Calculated properties

crystal	space group	system	functional	remark	result
As4Ca3P2Sr3	P-62m	point defect Sn_P, 1 out of 6	r2SCAN+D3(BJ)-ATM	doubtful	total magnetization of the cell 0.500 μB; maximum local spin moment 0.089 μB
TeZn	F-43m	point defect Co_Zn, 1 out of 27	LDA	-	total magnetization of the cell 3.002 μB; maximum local spin moment 2.032 μB
Cl5Cs2OTa	I4mm	point defect v_Cl× (site 2 of 2), 36-atom cell, μi = μi(pure element)	r2SCAN	-	E_form 3.15 eV
Hg3MgSeTe3	R3m	(11-20)-oriented surface, 4.5-Å-thick slab	HSE06	-	theoretical smallest direct gap 2.231 eV
AlBGa2N4	P-42m	point defect N_i×, 32 atoms/cell	HSE12s	-	theoretical largest gap near EF 3.087 eV; theoretical electronic gap between occupied and empty levels 3.087 eV; total magnetization of the cell 1 μB; maximum local spin moment 0.438 μB
PtB	P-3m1	(11-20) surface, 9.2 Å film	r2SCAN+SOC	-	electron work function 5.17 eV
Pt2YZn	P4/mmm	point defect v_Pt×, 32-atom cell, μi = μi(pure element)	HSE06	doubtful: it includes the strain energy of another functional's geometry	E_form 2.00 eV
Al3Rh	P42/mnm	-	HSE06	-	mean density of states in a window of roughly ±0.4 eV centred on EF 0.155 states/eV per atom
TaW5	C2/m	-	HSE06	doubtful: it includes the strain energy of another functional's geometry	E_f -0.08 eV/atom
ClSbSe	P3m1	ultrathin sheet, 2-layer stack	HSE12	-	theoretical bandgap energy 1.30 eV
AuGa4Ge3Sr2	P-4m2	point defect Sr_i×, 40-atom cell, μi = μi(pure element)	optB88-vdW	doubtful: it includes the strain energy of another functional's geometry	E_form 2.13 eV
AlAuS2	P2/c	(110)-oriented surface, 15.7-Å-thick slab	PET-OMAD-S (machine-learned potential)	-	surface energy per unit area 0.61 J m⁻²
In6N2P3Sb	Pm	-	optB88-vdW	-	mean density of states in a window of roughly ±0.4 eV centred on EF 0.106 states/eV per atom
RuNi5Al6	Cmmm	(010) surface, 6.1 Å film	r2SCAN	-	avg. NN distance rNN 2.455 Å; extent of the slab's atomic coordinates along the surface normal 4.256 Å; closest atom–atom distance 2.403 Å
ScNaNb2O7	C2	-	LDA+U	doubtful	effective mass of electrons 2.06 m0
Br2Zn	I-42d	point defect Cd_Zn, 1 out of 10	HSE06	-	theoretical largest gap near EF 4.491 eV; theoretical electronic gap between occupied and empty levels 4.491 eV